Calculated properties

* W4AlGe (space group I422, no. 97): PET-OMAD-S (machine-learned potential) incompressibility 250 GPa
* ordered HgSe0.5Te0.5 (space group P3m1, no. 156): PET-OMAD-S (machine-learned potential) volume per atom 31.7 Å3/atom
* ScAlGa (space group I4/mmm, no. 139): r2SCAN+rVV10 average DOS within approximately ±0.2 eV of the Fermi level 0.478 states/eV per atom
* CaPdNiP2 (space group F222): rVV10 average DOS within approximately ±0.4 eV of the Fermi level 0.475 states/eV per atom
* ordered Hf0.5Zr0.5SSe (space group Cm, no. 8), +3% uniaxial strain along [010]: MN12-SX calculated smallest direct gap 1.674 eV
* chalcopyrite ZnSiP2 (space group I-42d, no. 122): AM05 calculated smallest direct gap 1.232 eV [lab value: smallest direct gap = 2.98 eV (chalcopyrite, A transition, pseudodirect material)]
* MgScNi (space group Cmcm, no. 63): DFT-r2SCAN resistivity ρ at 300 K 22.9 μΩ cm
* Rb2AgAuTe2 (space group P-6m2, no. 187): N12 volume per atom 34.2 Å3/atom
* LaRhGe (space group I41md, no. 109): PBEsol+DMFT maximum dynamically screened moment of a d shell in the paramagnetic state 0.051 μB, maximum equal-time d-shell moment 1.183 μB, quasiparticle mass enhancement 1.056
* Ta2HfW3 (space group Cmmm, no. 65), on the lattice of Ta2NbW3: DFT-r2SCAN resistivity ρ at 300 K 14.5 μΩ cm
* YWB4 (space group P6/mmm, no. 191): PET-OMat-S (machine-learned potential) single-crystal elastic constant C44 214.3 GPa, Voigt-Reuss-Hill Poisson ratio ν_VRH 0.190, polycrystalline longitudinal elastic wave velocity vl 7.521 km/s, speed of sound (shear waves, polycrystal) 4.653 km/s, Debye temperature (elastic) 706.5 K
* Hg4S3Se (space group Pmm2): DFT-r2SCAN volume per atom 26.9 Å3/atom
* LaGaAl3 (space group I4mm, no. 107): DFT-PBEsol single-crystal elastic constant C33 119.2 GPa, single-crystal elastic constant C44 36.95 GPa, Drude ħω_p (rms average over x, y and z) 5.133 eV, bare in-plane plasma frequency ωp,ab 4.807 eV, bare c-axis plasma frequency ωp,c 5.729 eV, ρ × λ (directional average) 12.74 10⁻¹⁶ Ω m²
* CuInSiS4 (space group I-4): optB88-vdW incompressibility 44 GPa
* Ti5Co (space group P4/mmm, no. 123): r2SCAN+rVV10 calculated bandgap energy 0.00 eV
* KVBr5Cl (space group Imm2, no. 44): DFT (LDA) hole effective mass (harmonic mean over directions) 1.043 m0, maximum zone-centre vibrational frequency of the computational cell 347.2 cm⁻¹
* Co2TaAl3 (space group Cmmm): DFT-HSE06 calculated bandgap energy 0.00 eV
* ordered Sr0.5Ca0.5Al (space group Amm2, no. 38): DFT-HSE06 (remark: without LO-TO splitting) ω_max(Γ) 314 cm⁻¹
* Mg2MnHf3Ir6 (space group Immm, no. 71): DFT-HSE06 calculated bandgap energy 0.00 eV
* ZrCuAl (space group P63/mmc), on the lattice of TiCuAl: DFT-PBEsol c-axis resistivity scaling figure of merit (ρ0λ) 3.743 10⁻¹⁶ Ω m²
* ordered Mg0.5Zn0.5S (space group I-42d, no. 122): DSH calculated bandgap energy 4.61 eV
* ε-Co3N, -2.25% biaxial strain in the (11-20) plane, other dimensions held: MS1 magnetic moment per atom 0.75 μB/atom
* NiCo2Si2 (space group P3m1, no. 156): HSE03 (remark: without LO-TO splitting) ω_max(Γ) 479 cm⁻¹
* B4PAs2Sb (space group R3m, no. 160), +0.5% biaxial strain in the (11-20) plane: SevenNet-l3i5 (machine-learned potential) lowest Γ-point phonon frequency excluding acoustic modes (imaginary reported as negative) 79.35 cm⁻¹
* ZrSi2 (space group Cmcm), -3% uniaxial strain along [100]: DFT-r2SCAN average DOS within approximately ±0.2 eV of the Fermi level 0.215 states/eV per atom, strain energy 10.21 meV atom⁻¹, uniaxial stress σ (positive in tension) -6.450 GPa
* BaZnSi3 (space group I-4m2), on the lattice of BaZnAl3: DFT (LDA) calculated bandgap energy 0.00 eV
* TaRhCo (space group P63/mmc, no. 194), +3% biaxial strain in the (0001) plane, other dimensions held: DFT-r2SCAN (remark: without LO-TO splitting) ω_max(Γ) 254 cm⁻¹
* WGe (space group P213), -4.5% uniaxial strain along [111]: DFT-r2SCAN (remark: without LO-TO splitting) ω_max(Γ) 320 cm⁻¹
* MnFeAl2 (space group P4/mmm), +2% biaxial strain in the (100) plane, other dimensions held: DFT-HSE06 average DOS within approximately ±0.2 eV of the Fermi level 0.328 states/eV per atom, electron spin polarization in an energy window around EF -39.96 %, maximum local spin moment 3.706 μB, strain energy -13.46 meV atom⁻¹, average in-plane stress (tensile positive) -0.277 GPa
* Ti2SiGe (space group P2/m): PET-OMAD-S (machine-learned potential) incompressibility 126 GPa
* B2S2O9 (space group C2, no. 5): SCAN+rVV10 volume per atom 10.3 Å3/atom
* TiMo6 (space group R-3m, no. 166): DFT-r2SCAN volume per atom 15.6 Å3/atom